Ti4Mo2Ge5 [C2/c]
functional: HSE06
electronic DOS in a window of about ±0.4 eV centered on the Fermi energy: 0.415 states/eV per atom

cadmium iodide (CdI2) [R-3m]
functional: LDA
calculated band gap E_g: 2.3 eV
lab value: CdI2 (phase not stated): band gap 3.1 eV (bulk)

La3Ni3Ge2, (001)-oriented film, thickness ≈ 8 Å, indices referred to the ordered cell, Sc substituted for the outermost La
functional: BLYP
WF: 3.9 eV

Sc2TeSe [P63/mmc], S substituting for Te, 1 in 8
functional: SevenNet-0 (machine-learned potential)
substitution energy E_sub: -0.9 eV

Cr4AlTe8(001) surface [F-43m], film 5.5 angstroms in thickness
functional: HSE06
magnetic moment per atom: 0.8 Bohr magnetons per atom

chalcopyrite beryllium silicon nitride
functional: SG4
calculated band gap E_g: 3.3 eV

CsKZn2As2(11-20) surface [P-3m1], film 10.5 angstroms in thickness
functional: LDA
electron affinity: 3.0 eV

Ag2Cu2TeO6, (010)-oriented film, thickness ≈ 9 Å, indices referred to the ordered cell, Zn substituted for the outermost Cu
functional: PBEsol
electron affinity: 4.4 eV

ordered LaP0.2Sb0.8(100) surface [I4/mmm], film 9.0 angstroms in thickness
functional: HSE06
remark: doubtful: it includes the strain energy of another functional's geometry
E_surf: 1.0 J/m2

tetragonal Heusler MnRh2Sb(100) surface, film 4.1 angstroms in thickness
functional: PBEsol+DMFT
maximum long-time d-shell magnetic moment in the paramagnetic phase: 4.184 μ_B
largest instantaneous d-electron local moment: 4.248 μ_B

Ga6PAs2Sb3 [Cm], neutral Sb-on-As antisite (site 2 of 2), 36-atom cell, from the pure elements
functional: r²SCAN
ΔE_f: 0.6 eV

NiAuSnSb(11-20) surface [P3m1], film 4.1 angstroms in thickness
functional: MACE-MPA-0 (machine-learned potential)
E_surf: 0.6 J/m2

MgTi4N5 [Immm], neutral Ti on the Mg site, 50 atoms/cell
functional: r²SCAN
mean outward relaxation of the nearest neighbours around the defect: -0.036 Å
largest displacement of a host atom: 0.053 Å

TiTa4NbC6 [Pmm2]
functional: r²SCAN
lattice parameter a: 3.143 Å
lattice parameter b: 4.450 Å
c-axis lattice parameter: 9.424 Å

Mg2Zn3S4Te [R3m], (11-20) surface, 5.9 Å film
functional: HSE12+SOC
electron affinity: 2.9 eV

Li2UBr6 [P-31c]
functional: r²SCAN+D3(BJ)
remark: not the ground state
cell volume per atom: 29 Å³/atom

HfZn3Ga3 [R-3m], Ga-site Cd, substitution level 1/12
functional: r²SCAN+SOC
remark: doubtful: it includes the strain energy of another functional's geometry
substitution energy E_sub: 0.8 eV

thallium(I) oxide (Tl2O) [R-3m], free-standing 2D crystal, 4 layers thick
functional: LDA
CBM effective mass: 0.13 m0

Hf2Zr2TiSe10 [Cm], free-standing 2D crystal, 2 layers thick
functional: r²SCAN+D3(BJ)
cleavage energy: 0.4 J/m2

Ba4Ag2O [P21/m]
functional: BEEF-vdW
electronic DOS in a window of about ±0.4 eV centered on the Fermi energy: 0.742 states/eV per atom

rutile-type ruthenium dioxide
functional: PBEsol
lattice parameter a: 4.461 Å
c-axis lattice parameter: 3.088 Å
lab value: a = 4.51, c = 3.11 Å (tetragonal)

HgZn2S2Se [R3m], neutral native S interstitial, vs. pure elements, 24 atoms/cell
functional: vdW-DF-C09
remark: doubtful: it includes the strain energy of another functional's geometry
ΔE_f: 2.3 eV

KTaO3 [Pm-3m]
functional: HSEsol
calculated widest DOS gap near the Fermi level E_F: 3.386 eV
calculated energy separation between the highest filled and lowest empty states: 3.386 eV
lab value: band gap 3.6 eV (perovskite)

SrTe2(100) surface [I4/mcm], film 10.4 angstroms in thickness
functional: N12-SX
calculated band gap E_g: 1.7 eV

MgAl2B6(10-10) surface [P6/mmm], film 13.6 angstroms in thickness
functional: PBEsol
E_surf: 2.9 J/m2

Ta15Ru [Pm-3m], neutral vacant Ta site (site 2 of 4), 32 atoms/cell
functional: r²SCAN
mean outward relaxation of the nearest neighbours around the defect: -0.114 Å
largest displacement of a host atom: 0.114 Å

Ti8C3N2 [C2/m]
functional: HISS
electronic DOS in a window of about ±0.4 eV centered on the Fermi energy: 0.345 states/eV per atom

ordered Ta0.5Nb2.5S4 [Pm]
functional: r²SCAN
cell volume per atom: 19 Å³/atom

Zr3Pd3GeSi2 [Imm2]
functional: r²SCAN
threshold energy for strong absorption (10 per micrometer): 1.688 eV
optical reflectivity at a wavelength of 589 nm: 49.95 %
RI at 589 nm: 5.107
589 nm extinction coefficient: 1.876
RI at 193 nm: 1.856
193 nm extinction coefficient: 2.505

MnCu3Te4 [P-43m], neutral vacant Mn site, 32 atoms/cell
functional: PBEsol+DMFT
maximum long-time d-shell magnetic moment in the paramagnetic phase: 3.632 μ_B
largest instantaneous d-electron local moment: 3.783 μ_B

Ti3V2Al [Cmmm]
functional: r²SCAN
formation energy from the elements: -0.1 eV/atom

ordered WSi0.5Ge1.5 [Amm2]
functional: PBEsol
remark: doubtful: the cell and its end members may not have kept one structure
alloy formation enthalpy from the Cmcm parent compounds WSi2 and WGe2: 24.28 meV atom⁻¹